MACE-MPA-0 (machine-learned potential) run on LiAgSO4 in I-4 finished: frequency of the lowest Γ-point optical mode (negative values denote imaginary frequencies) = 68.67 1/cm
SevenNet-l3i5 (machine-learned potential) run on In5NP3As in Imm2 finished: frequency of the lowest Γ-point optical mode (negative values denote imaginary frequencies) = 52.76 1/cm
DFT (PBEsol) run on AgAcPH in P4/nmm finished: frequency of the lowest Γ-point optical mode (negative values denote imaginary frequencies) = 74.92 1/cm
HSE06 hybrid DFT run on C16 Zr2Ni in I4/mcm, +2.25% uniaxial strain along [110], other dimensions held finished: frequency of the lowest Γ-point optical mode (negative values denote imaginary frequencies) = 118.7 1/cm
DFT (PBEsol) run on Ni4W in I4/m finished: frequency of the lowest Γ-point optical mode (negative values denote imaginary frequencies) = 182.2 1/cm
DFT (PBEsol) run on Ga3AlB3N7 in R3m, P = 4 GPa finished: frequency of the lowest Γ-point optical mode (negative values denote imaginary frequencies) = 81.59 1/cm, average κL at 300 K = 13.75 W/(m K), c-axis lattice thermal conductivity at 300 K = 18.08 W/(m K)
HSE06 hybrid DFT run on SiSe2 in P6322 finished: frequency of the lowest Γ-point optical mode (negative values denote imaginary frequencies) = -139.4 1/cm
PET-MAD-S 1.6 (machine-learned potential) run on Sc4As3S in Cmmm, under biaxial strain of +2% in the (001) plane finished: frequency of the lowest Γ-point optical mode (negative values denote imaginary frequencies) = 101.0 1/cm